First-principles data

| Compound | Case | Functional | Remark | Result |
|---|---|---|---|---|
| gas-phase ligand exchange between MoOCl4 and SiH2I2 to form MoOCl3I and SiH2ClI | - | ωB97X-D3(BJ) | - | r(Mo–I) for the bond formed in the first product 2.63 Å; first-product Mayer bond order for the newly created Mo–I bond 1.18; Hirshfeld atomic charge of molybdenum in product 1 0.76 e; r_Si–Cl (new bond in product 2) 2.04 Å; Si-Cl Mayer BO (bond formed, product 2) 1.18; net charge on Si in the second product from Hirshfeld population analysis 0.30 e |
| protolytic elimination of HF from MoOF4 + HI to form MoOF3I in the gas phase | - | ωB97X-D3(BJ) | - | r(Mo–I) for the bond formed in the first product 2.60 Å; first-product Mayer bond order for the newly created Mo–I bond 1.21; Hirshfeld atomic charge of molybdenum in product 1 0.98 e; r_H–F (new bond in product 2) 0.93 Å; H-F Mayer BO (bond formed, product 2) 0.97 |
| formation of MoO2(SiH2I)I from MoO2I2 and SiH2 via gas-phase insertion | - | ωB97X-D3(BJ) | a species has a lower, rearranged form; the bond is only partly broken in the product | Mo···I distance for the cleaved bond in the product 2.86 Å; product Mayer bond order for the broken molybdenum–iodine bond 0.58; r(Mo–Si) for the bond formed in the product 2.50 Å; MBO of the newly formed Mo–Si bond in the product 0.84; r(Si–I) for the bond formed in the product 2.47 Å; MBO of the newly formed Si–I bond in the product 0.93 |
| TS(MoO2I2 + SiH4 → MoO2(SiH3)I + HI, gas-phase silylation) | on the singlet potential energy surface | ωB97X-D3(BJ) | - | r(Mo–I) for the bond being broken 3.05 Å; Mayer bond order for the Mo-I bond being cleaved 0.47; r(H–Si) for the bond being broken 2.10 Å; Mayer bond order for the H-Si bond being cleaved 0.11; r_Mo–Si (forming bond) 2.62 Å; Mayer bond order between the bond-forming Mo and Si atoms 0.80 |
| product complex in the MoO2(SiH3)I + SiH3I silylation channel of the gas-phase MoO2I2 + Si2H6 reaction | spin singlet | ωB97X-D3(BJ) | - | scissile Mo–I bond distance 2.85 Å; Mayer bond order of the reaction's scissile Mo–I bond 0.52; internuclear distance R(Si-Si) of the bond that undergoes scission 6.12 Å; Mayer bond order of the breaking Si–Si bond 0.00; r_Mo–Si (bond formed during the reaction) 2.54 Å; Mayer bond order of the Mo–Si bond formed in the reaction 0.89 |
| the reactant complex of the gas-phase ligand exchange MoI4 + Si2H6 → MoHI3 + SiH3SiH2I | triplet | ωB97X-D3(BJ) | - | scissile Mo–I bond distance 2.53 Å; Mayer bond order of the reaction's scissile Mo–I bond 1.25; scissile Si–H bond distance 1.48 Å; Mayer bond order of the reaction's scissile Si–H bond 0.93; r_Mo–H (bond formed during the reaction) 3.35 Å; Mayer bond order of the Mo–H bond formed in the reaction 0.02 |
| gas-phase ligand exchange between MoO2F2 and AlI3 to form MoO2FI and AlFI2 | - | ωB97X-D3(BJ) | - | r(Mo–I) for the bond formed in the first product 2.58 Å; first-product Mayer bond order for the newly created Mo–I bond 1.11; Hirshfeld atomic charge of molybdenum in product 1 0.92 e; r_Al–F (new bond in product 2) 1.64 Å; Al-F Mayer BO (bond formed, product 2) 1.14; net charge on Al in the second product from Hirshfeld population analysis 0.50 e |
| MoI4 + SiH3 → MoI3 + SiH3I (abstraction, gas phase) | - | ωB97X-D3(BJ) | - | distance between the Mo and I atoms of the reacting bond in the first reactant 2.53 Å; MBO of the reacting Mo–I bond in reactant 1 1.28; q(Mo) (Hirshfeld, reactant 1) 0.34 e |
| the gas-phase protolysis MoH2Cp2 + HI → MoHCp2I + H2 | - | ωB97X-D3(BJ) | - | r(Mo–I) for the bond formed in the first product 2.78 Å; first-product Mayer bond order for the newly created Mo–I bond 0.86; Hirshfeld atomic charge of molybdenum in product 1 0.39 e; distance between the two newly bonded H atoms in the second product 0.76 Å; order of the new H–H bond in the second reaction product from Mayer analysis 1.00 |
| gas-phase protolysis MoCp(CO)2(NO) + HI → MoI(CO)2(NO) + CpH | - | ωB97X-D3(BJ) | - | r(Mo–I) for the bond formed in the first product 2.61 Å; first-product Mayer bond order for the newly created Mo–I bond 0.98; Hirshfeld atomic charge of molybdenum in product 1 0.40 e; r_H–C (new bond in product 2) 1.11 Å; H-C Mayer BO (bond formed, product 2) 0.92 |
| gas-phase ligand exchange between MoI4 and Si2H6 to form MoHI3 and SiH3SiH2I | - | ωB97X-D3(BJ) | - | distance between the Mo and I atoms of the reacting bond in the first reactant 2.53 Å; MBO of the reacting Mo–I bond in reactant 1 1.28; q(Mo) (Hirshfeld, reactant 1) 0.34 e; Si–H bond length (reacting bond, second reactant) 1.49 Å; BO_Mayer(Si–H) of the reacting bond in reactant 2 0.95; Hirshfeld atomic charge of Si at the reaction center in reactant 2 0.2 e |
| intermediate of the gas-phase abstraction MoO2I2 + SiH3 → MoO2I + SiH3I | doublet, with both the old and the new bonds, off the path | ωB97X-D3(BJ) | - | scissile Mo–I bond distance 2.73 Å; Mayer bond order of the reaction's scissile Mo–I bond 0.59; r_Si–I (bond formed during the reaction) 2.49 Å; Mayer bond order of the Si–I bond formed in the reaction 0.95 |
| gaseous MoI2 | name: molybdenum diiodide | ωB97X-D3(BJ) | - | distance between the central Mo atom and a coordinating I atom 2.576 Å; I–Mo–I angle 126 degrees |
| the gas-phase abstraction MoO2I2 + SiH3 → MoO2I + SiH3I | - | ωB97X-D3(BJ) | - | distance between the Mo and I atoms of the reacting bond in the first reactant 2.57 Å; MBO of the reacting Mo–I bond in reactant 1 1.12; q(Mo) (Hirshfeld, reactant 1) 0.75 e |
| gaseous MoI2⁻ | sextet, anion of: molybdenum diiodide | ωB97X-D3(BJ) | - | distance between the central Mo atom and a coordinating I atom 2.720 Å; I–Mo–I angle 180 degrees |
| the transition state of the gas-phase protolysis MoO2I2 + CH3OH → MoO2(CH3O)I + HI | singlet path | ωB97X-D3(BJ) | - | r(Mo–I) for the bond being broken 3.17 Å; Mayer bond order for the Mo-I bond being cleaved 0.42; r(H–O) for the bond being broken 1.38 Å; Mayer bond order for the H-O bond being cleaved 0.23; r_Mo–O (forming bond) 1.96 Å; Mayer bond order between the bond-forming Mo and O atoms 0.66 |
| gas-phase ligand exchange between MoO2Br2 and SiH2I2 to form MoO2BrI and SiH2BrI | - | ωB97X-D3(BJ) | - | r(Mo–I) for the bond formed in the first product 2.57 Å; first-product Mayer bond order for the newly created Mo–I bond 1.13; Hirshfeld atomic charge of molybdenum in product 1 0.79 e; r_Si–Br (new bond in product 2) 2.20 Å; Si-Br Mayer BO (bond formed, product 2) 1.17; net charge on Si in the second product from Hirshfeld population analysis 0.27 e |
| the gas-phase ligand exchange MoI4 + Al(CH3)2Cl → MoClI3 + Al(CH3)2I | - | ωB97X-D3(BJ) | - | distance between the Mo and I atoms of the reacting bond in the first reactant 2.53 Å; MBO of the reacting Mo–I bond in reactant 1 1.28; q(Mo) (Hirshfeld, reactant 1) 0.34 e; Al–Cl bond length (reacting bond, second reactant) 2.11 Å; BO_Mayer(Al–Cl) of the reacting bond in reactant 2 1.14; Hirshfeld charge of the aluminum atom in the second reactant 0.58 e |
| gas-phase silylation reaction MoI4 + SiH4 → Mo(SiH3)I3 + HI | - | ωB97X-D3(BJ) | - | distance between the Mo and I atoms of the reacting bond in the first reactant 2.53 Å; MBO of the reacting Mo–I bond in reactant 1 1.28; q(Mo) (Hirshfeld, reactant 1) 0.34 e; H–Si bond length (reacting bond, second reactant) 1.48 Å; BO_Mayer(H–Si) of the reacting bond in reactant 2 0.96 |
| gas-phase ligand exchange between MoOF4 and AlI3 to form MoOF3I and AlFI2 | - | ωB97X-D3(BJ) | - | r(Mo–I) for the bond formed in the first product 2.60 Å; first-product Mayer bond order for the newly created Mo–I bond 1.21; Hirshfeld atomic charge of molybdenum in product 1 0.98 e; r_Al–F (new bond in product 2) 1.64 Å; Al-F Mayer BO (bond formed, product 2) 1.14; net charge on Al in the second product from Hirshfeld population analysis 0.50 e |
| gas-phase ligand exchange MoH2Cp2 + AlI3 → MoHCp2I + AlHI2 | - | ωB97X-D3(BJ) | - | r(Mo–I) for the bond formed in the first product 2.78 Å; first-product Mayer bond order for the newly created Mo–I bond 0.86; Hirshfeld atomic charge of molybdenum in product 1 0.39 e; r_Al–H (new bond in product 2) 1.57 Å; Al-H Mayer BO (bond formed, product 2) 0.96; net charge on Al in the second product from Hirshfeld population analysis 0.41 e |
| reactant-side complex along the gas-phase abstraction path from MoI4 + SiH3 to MoI3 + SiH3I | total spin 3/2 | ωB97X-D3(BJ) | - | scissile Mo–I bond distance 2.56 Å; Mayer bond order of the reaction's scissile Mo–I bond 1.18; r_Si–I (bond formed during the reaction) 3.16 Å; Mayer bond order of the Si–I bond formed in the reaction 0.15 |
| reactant-side complex along the gas-phase abstraction path from MoO2I2 + SiCl3 to MoO2I + SiCl3I | multiplicity = 2 | ωB97X-D3(BJ) | - | scissile Mo–I bond distance 2.64 Å; Mayer bond order of the reaction's scissile Mo–I bond 0.95; r_Si–I (bond formed during the reaction) 2.99 Å; Mayer bond order of the Si–I bond formed in the reaction 0.30 |
| the gas-phase insertion MoO2I2 + SiF2 → MoO2(SiF2I)I | - | ωB97X-D3(BJ) | a species has a lower, rearranged form | Mo···I distance for the cleaved bond in the product 3.91 Å; product Mayer bond order for the broken molybdenum–iodine bond 0.09; r(Mo–Si) for the bond formed in the product 2.54 Å; MBO of the newly formed Mo–Si bond in the product 0.89; r(Si–I) for the bond formed in the product 2.40 Å; MBO of the newly formed Si–I bond in the product 1.19 |